Computed values

- GaAlHgSe₄ [I4̄]: DFT-PBEsol D_calc 5.745 g/cm^3, mean NN distance 2.445 Å, a-axis length 5.716 Å, unit cell dimension c 10.85 Å, average nearest-neighbor distance at the 4-coordinate Hg site 2.648 Å